[PBE0-D3(BJ)//ωB97X-D3(BJ)] gaseous GaMe2(iBu), name: isobutyldimethylgallium (remark: not checked against measurements): adiabatic ionisation energy = 7.87 eV
[ωB97M-V//ωB97X-D3(BJ)] gaseous MoCl4(PMe3)2, name: tetrachlorobis(trimethylphosphine)molybdenum (remark: not checked against measurements): adiabatic ionisation energy = 7.40 eV, electron affinity (vertical) = 2.52 eV, adiabatic electron affinity EA_ad = 2.90 eV, anion vertical detachment energy = 3.09 eV
[ωB97M-V//ωB97X-D3(BJ)] gaseous FeCl(CO)3, name: tricarbonylchloroiron (remark: not checked against measurements; far from the other functionals; a ground state's spin is unsure): adiabatic ionisation energy = 7.40 eV
[r2SCAN-D4//ωB97X-D3(BJ)] gaseous GaH(NH2)2, name: diamidohydridogallium (remark: not checked against measurements): adiabatic ionisation energy = 8.62 eV
[r2SCAN-D4//ωB97X-D3(BJ)] gaseous CFBrI, name: bromofluoroiodomethyl radical: adiabatic ionisation energy = 7.84 eV
[r2SCAN-D4//ωB97X-D3(BJ)] gaseous OsO4, name: osmium tetroxide (remark: not checked against measurements; the double hybrid and the other functionals disagree): adiabatic ionisation energy = 12.31 eV
[ωB97M-V//ωB97X-D3(BJ)] gaseous AlMe2(NSi2H6), name: (disilylamido)dimethylaluminium (remark: not checked against measurements): adiabatic ionisation energy = 8.82 eV, adiabatic electron affinity EA_ad = 0.12 eV, anion vertical detachment energy = 1.07 eV
[r2SCAN-D4//ωB97X-D3(BJ)] gaseous NEt3, name: triethylamine: adiabatic ionisation energy = 7.07 eV
[r2SCAN-D4//ωB97X-D3(BJ)] gaseous GaMe2F, name: fluorodimethylgallium (remark: not checked against measurements): adiabatic ionisation energy = 9.34 eV, adiabatic electron affinity EA_ad = 0.29 eV, anion vertical detachment energy = 1.21 eV
[B2GP-PLYP-D3(BJ)//ωB97X-D3(BJ)] gaseous ZrS2, name: zirconium disulfide (remark: not checked against measurements): adiabatic ionisation energy = 8.08 eV, electron affinity (vertical) = 1.97 eV, adiabatic electron affinity EA_ad = 2.09 eV, anion vertical detachment energy = 2.14 eV
[PBE0-D3(BJ)//ωB97X-D3(BJ)] gaseous SiF2I, name: difluoroiodosilyl radical: adiabatic ionisation energy = 8.23 eV
[CCSD(T)//ωB97X-D3(BJ)] gaseous CH2CN, name: cyanomethyl radical: adiabatic ionisation energy = 10.24 eV, adiabatic electron affinity EA_ad = 1.52 eV
[ωB97M-V//ωB97X-D3(BJ)] gaseous GaH(SiMe3), name: hydrido(trimethylsilyl)gallium (remark: not checked against measurements): adiabatic ionisation energy = 5.80 eV
[r2SCAN-D4//ωB97X-D3(BJ)] gaseous GeCl3I, name: trichloroiodogermane (remark: not checked against measurements): adiabatic ionisation energy = 9.76 eV, adiabatic electron affinity EA_ad = 2.42 eV
[ωB97M-V//ωB97X-D3(BJ)] gaseous SnF3(OMe2), name: (dimethyl ether)trifluorotin (remark: not checked against measurements): adiabatic ionisation energy = 7.73 eV
[ωB97M-V//ωB97X-D3(BJ)] gaseous Co(O)H2, name: dihydridooxocobalt (remark: not checked against measurements; unsure, as CCSD(T) disagrees; the double hybrid and the other functionals disagree; a species has a lower, rearranged form; the neutral has a lower form): adiabatic ionization energy (rearranged cation) = 4.05 eV
[B2GP-PLYP-D3(BJ)//ωB97X-D3(BJ)] gaseous CH2Ph, name: benzyl radical (remark: spin-contaminated): adiabatic ionisation energy = 7.00 eV, adiabatic electron affinity EA_ad = 0.97 eV
[r2SCAN-D4//ωB97X-D3(BJ)] gaseous AsCl2(OEt), name: dichloro(ethoxy)arsine (remark: not checked against measurements; the ion is at best metastable): adiabatic ionisation energy = 9.61 eV
[ωB97M-V//ωB97X-D3(BJ)] gaseous SiMe(OtBu), name: (tert-butoxo)(methyl)silicon (remark: not checked against measurements): adiabatic ionisation energy = 7.60 eV
[CCSD(T)//ωB97X-D3(BJ)] gaseous TiCl3(OSiH3), name: trichloro(siloxo)titanium (remark: not checked against measurements; the ion is at best metastable): adiabatic ionisation energy = 10.91 eV
[ωB97M-V//ωB97X-D3(BJ)] gaseous (CH3)3CNCH (remark: not checked against measurements): adiabatic ionisation energy = 5.88 eV
[ωB97M-V//ωB97X-D3(BJ)] gaseous C6H5ClN (SMILES [NH]c1ccc(Cl)cc1) (remark: not checked against measurements): adiabatic ionisation energy = 7.86 eV
[PBE0-D3(BJ)//ωB97X-D3(BJ)] gaseous ZnMeCl, name: chloro(methyl)zinc (remark: not checked against measurements): adiabatic ionisation energy = 10.24 eV, adiabatic electron affinity EA_ad = 0.20 eV, anion vertical detachment energy = 1.24 eV
[r2SCAN-D4//ωB97X-D3(BJ)] gaseous GeO, name: germanium monoxide (remark: not checked against measurements): adiabatic ionisation energy = 10.88 eV, electron affinity (vertical) = 0.31 eV, adiabatic electron affinity EA_ad = 0.39 eV, anion vertical detachment energy = 0.44 eV